Calculated properties

When LuAlO₃ (R32, rhombohedral) is calculated with LDA, the calculated largest gap near EF is 4.154 eV and the calculated HOMO-LUMO gap is 4.154 eV.